Calculated properties

## adsorbed O atom on an isolated WSe2 monolayer (2H polytype) with both in-plane lattice constants expanded by 4%
dielectric-dependent range-separated hybrid r2SCAN results
remark: depends on the cell's size; the same atoms are lower as another defect; a charge is only barely stable; such values missed their lab check
acceptor ionization energy (0/-): 1.95 eV
(0/-) acceptor level below the conduction band: 0.00 eV
(0/-1) charge transition level relative to the vacuum level: -3.90 eV

## gaseous HfF, name: hafnium monofluoride
B2GP-PLYP-D3(BJ)//ωB97X-D3(BJ) results
remark: not checked against measurements
first vertical ionization energy: 7.23 eV
ionization energy (adiabatic): 7.15 eV
VEA: 0.04 eV

## Sc(Me-amd)3 adsorbed on Al/Sc-terminated Al3Sc(111), Me-amd: N,N'-dimethylacetamidinate
detailed balance with unit sticking on optB88-vdW//rev-vdW-DF2 results
remark: the same calculation in rev-vdW-DF2 missed its lab check on binding energies
log10 k_des (s⁻¹) at 200 °C: -5.7
log10 k_des (s⁻¹) at 300 °C: -0.7
log10 k_des (s⁻¹) at 400 °C: 2.8

## Ta_5 cluster on the clean m-HfO2(-111) surface, most stable flat-lying geometry
r2SCAN+rVV10 results
smallest Ta-Ta separation within the cluster: 2.47 Å
nearest-neighbor distance to a surface O atom: 2.07 Å
Bader charge transfer from the cluster to the support (positive when the cluster loses electrons): 1.48 e
net Hirshfeld spin moment of the cluster: 2.8 Bohr magnetons
E_adh (vs. isolated cluster at its as-adsorbed geometry, positive if bound): 11.38 eV

## gaseous MoF2(OH)⁻, triplet, anion of: difluoro(hydroxo)molybdenum
B2GP-PLYP-D3(BJ)//ωB97X-D3(BJ) results
remark: a ground state's spin is unsure; spin-contaminated
relative electronic energy of the quintet state (triplet = 0): 0.04 eV

## clean alpha-Al2O3 (0001), ordered monolayer of the alcohol C4H10O (R-OH → RO* + H*, R = butyl, H* on a surface anion), molecules packed at 3.41 per nm², 2 to a cell
optB88-vdW on rev-vdW-DF2 geometries results
remark: not checked against measurements; protons moved, so the layer isn't quite the equation's product; a surface atom has sunk, which raises the work function, and another form may be as low
grafting energy per molecule from the vapour onto the ungrafted surface (favourable when negative): -2.30 eV

## amorphous In-Ga-Zn oxide (In:Ga:Zn = 1:4:1), Zn atom (bonded to 4 O at 1.87 to 2.07 Å), defect-free, quenched sample 1
r2SCAN results
remark: such values missed their lab check; a learned potential made the glass
⁶⁷Zn quadrupole coupling C_Q (eQV_zz/h): 26.3 MHz
η (EFG): 0.29

## gaseous Me2SO, name: dimethyl sulfoxide
r2SCAN-D4//ωB97X-D3(BJ) results
ionization energy (adiabatic): 8.52 eV